Simulation summary

Task: estimate the GGA-PBEsol result for monoclinic AgS (C2/c) (biaxially strained by -1.6% in the (001) plane).
Answer: longest distance from S to its first shell of neighbours 2.510 Å and strain normal to the (001) plane 1.946 %

Task: estimate the GGA-PBE result for monoclinic Pb6S3SeTe2 (P2/m) (biaxially strained by -1.5% in the (001) plane).
Answer: longest distance from S to its first shell of neighbours 3.116 Å and strain normal to the (001) plane 1.532 %

Task: estimate the rev-vdW-DF2 result for monoclinic ordered GeS0.25Se0.75 (Pm) (biaxially strained by +1% in the (001) plane).
Answer: longest distance from S to its first shell of neighbours 2.516 Å and strain normal to the (001) plane -0.413 %

Q: What does r²SCAN give for orthorhombic BaZnOS (barium zinc oxysulfide) (Cmcm) (-3% uniaxial deformation along [100])?
A: The longest distance from S to its first shell of neighbours is 2.299 Å and the mean transverse strain is 0.901 %.

Task: estimate the PBE+D3(BJ) result for orthorhombic ordered W0.25Mo0.75S2 (Imm2) (+0.75% uniaxial deformation along [100]).
Answer: longest distance from S to its first shell of neighbours 2.408 Å and mean transverse strain -0.134 %

Task: estimate the GGA-PBEsol result for orthorhombic AgAuS (Fddd) (biaxially strained by -2.4% in the (001) plane).
Answer: longest distance from S to its first shell of neighbours 2.313 Å and strain normal to the (001) plane 4.590 %

Q: What does GGA-PBE give for GeBi2S2Te2 (Imm2)?
A: The longest distance from S to its first shell of neighbours is 3.159 Å.

Task: estimate the rev-vdW-DF2 result for orthorhombic ordered GeS0.5Se0.5 (Pmn21) (-1% uniaxial deformation along [100]).
Answer: longest distance from S to its first shell of neighbours 2.484 Å and mean transverse strain 0.585 %

Task: estimate the GGA-PBEsol result for β-K2Hg3Ge2S8 (-1.5% uniaxial deformation along [100]).
Answer: longest distance from S to its first shell of neighbours 2.450 Å and mean transverse strain 0.714 %

Q: What does GGA-PBE give for chalcostibite copper antimony disulfide (biaxially strained by +0.8% in the (001) plane)?
A: The longest distance from S to its first shell of neighbours is 2.624 Å and the strain normal to the (001) plane is -0.675 %.

Q: What does PBE+D3(BJ) give for monoclinic SnSSe (P2/m) (+1% uniaxial deformation along [001])?
A: The longest distance from S to its first shell of neighbours is 2.617 Å and the mean transverse strain is -0.314 %.

Q: What does PBE+D3(BJ) give for monoclinic Hf2ZrTiS8 (P2/m) (biaxially strained by -2% in the (001) plane)?
A: The longest distance from S to its first shell of neighbours is 2.530 Å and the strain normal to the (001) plane is 0.690 %.